According to HSE06, neutral N in an interstitial position (N_{i}) in Sr10Si10O in #12 (42-atom supercell, elemental reference states) (remark: doubtful: it includes the strain energy of another functional's geometry) has a formation enthalpy of -0.9 eV.